Calculated properties

1. H-covered diamond(110), reaction H* → H(g) (desorption of a radical) at a surface C atom, 1.07 nm² cell: RPBE//r²SCAN+rVV10 (remark: not checked against measurements) desorption reaction energy 4.01 eV
2. otherwise clean GaAs(001)-c(4×4)α, reaction Cl* → Cl(g) (desorption of a radical) at a surface Ga atom, a neighbouring As bears nothing, the dimer is the middle one of its block, 1.28 nm² cell: r²SCAN+rVV10 (remark: not checked against measurements) desorption reaction energy 3.22 eV